Simulation summary

HSE06 predicts that Ga2AlAsSb2 (space group Imm2) has an enthalpy of formation of -0.3 eV per atom.
GAM predicts that LaGaO3 (space group P6_3/mmc) (remark: doubtful: it includes the strain energy of another functional's geometry) has an enthalpy of formation of -2.4 eV per atom.
optPBE-vdW predicts that In3GaN2SbP (space group Cm) has an enthalpy of formation of 0.1 eV per atom.
RPA@r2SCAN gives ScV3B8 (space group P6/mmm) an enthalpy of formation of -0.8 eV per atom.
optB88-vdW gives Ba2Ag (space group I4/mcm) (remark: doubtful: it includes the strain energy of another functional's geometry) an enthalpy of formation of -0.2 eV per atom.
PBEsol predicts that AgPdZn2 (space group P4/mmm) has an enthalpy of formation of -0.3 eV per atom.
LDA gives CaMgGe2Al (space group I-4m2) (remark: doubtful: it includes the strain energy of another functional's geometry) an enthalpy of formation of -0.4 eV per atom.
PBEsol predicts that ordered AlAs0.5P0.5 (space group C222) has an enthalpy of formation of -0.5 eV per atom.
HSE06 predicts that Sc4Ga5Si3 (space group Cm) has an enthalpy of formation of -0.5 eV per atom.
PET-MAD-S 1.6 (machine-learned potential) gives NaAsS2 (space group C2/c) an enthalpy of formation of -0.7 eV per atom.
PBEsol gives Mg3WP3 (space group Cmcm) an enthalpy of formation of -0.1 eV per atom.
r2SCAN+rVV10 gives TaAlCu4 (space group F-43m) an enthalpy of formation of 0.0 eV per atom.